Simulation summary

CaTi2O5 (Pnma) | HSE06 | V/N: 13.8 A^3/atom
PtTeO3 (Pnma) | HSE06+D3 | V/N: 13.8 A^3/atom
TiSi5N8 (Pm) | r2SCAN | V/N: 10.9 A^3/atom
Zn8Be24PdTe31 (R3m) | r2SCAN | V/N: 23.8 A^3/atom